According to DFT (PBE), B2 CoAl (Pm-3m) ((001) in-plane biaxial strain of +1.6%, no out-of-plane cell relaxation) has a basal-plane ρλ of 16.55 10⁻¹⁶ Ω m², a c-axis resistivity–mean free path product of 18.99 10⁻¹⁶ Ω m², a strain energy of 7.200 meV per atom and an average of the two in-plane principal stresses (tension taken as positive) of 6.096 GPa.
At the DFT (PBE) level, α-NiS (P63/mmc) shows a basal-plane ρλ of 15.40 10⁻¹⁶ Ω m² and a c-axis resistivity–mean free path product of 7.374 10⁻¹⁶ Ω m².
According to PBE+rVV10L, WGeTi (I4mm) has a basal-plane ρλ of 21.40 10⁻¹⁶ Ω m² and a c-axis resistivity–mean free path product of 15.28 10⁻¹⁶ Ω m².
According to DFT (PBEsol), TiTaC2 (P4/mmm) (in the unit cell of ZrTaC2) has a basal-plane ρλ of 10.12 10⁻¹⁶ Ω m² and a c-axis resistivity–mean free path product of 9.960 10⁻¹⁶ Ω m².
According to DFT (PBEsol), fcc Cu ((001) in-plane biaxial strain of +2.25%, no out-of-plane cell relaxation) has a basal-plane ρλ of 6.696 10⁻¹⁶ Ω m², a c-axis resistivity–mean free path product of 6.772 10⁻¹⁶ Ω m², a strain energy of 11.57 meV per atom and an average of the two in-plane principal stresses (tension taken as positive) of 6.912 GPa.
According to DFT (PBEsol), full-Heusler LiPd2Ge (-3% uniaxial strain parallel to [001]) has a basal-plane ρλ of 7.511 10⁻¹⁶ Ω m², a c-axis resistivity–mean free path product of 8.701 10⁻¹⁶ Ω m² and a uniaxial normal stress (compression negative) of -0.051 GPa.
At the DFT (PBE) level, Rb (Im-3m) (+2.4% biaxial strain parallel to (111)) shows a basal-plane ρλ of 25.41 10⁻¹⁶ Ω m² and a c-axis resistivity–mean free path product of 25.47 10⁻¹⁶ Ω m².
At the DFT (PBEsol) level, Al (Fm-3m) (+2% uniaxial strain along [001], other dimensions held) shows a basal-plane ρλ of 5.122 10⁻¹⁶ Ω m², a c-axis resistivity–mean free path product of 4.914 10⁻¹⁶ Ω m², a strain energy of 2.371 meV per atom and a uniaxial normal stress (compression negative) of 2.216 GPa.
According to DFT (r2SCAN), TiAl (P-6m2) has a basal-plane ρλ of 7.108 10⁻¹⁶ Ω m² and a c-axis resistivity–mean free path product of 11.33 10⁻¹⁶ Ω m².
At the DFT (r2SCAN) level, TiNbRu2 (P4/mmm) shows a basal-plane ρλ of 9.720 10⁻¹⁶ Ω m² and a c-axis resistivity–mean free path product of 13.79 10⁻¹⁶ Ω m².
According to DFT (r2SCAN), breithauptite (NiSb) has a basal-plane ρλ of 9.839 10⁻¹⁶ Ω m² and a c-axis resistivity–mean free path product of 10.35 10⁻¹⁶ Ω m².
According to DFT (PBEsol), CaCuO2 (P4/mmm) (at p = 5 GPa) has a basal-plane ρλ of 11.92 10⁻¹⁶ Ω m² and a c-axis resistivity–mean free path product of 691.7 10⁻¹⁶ Ω m².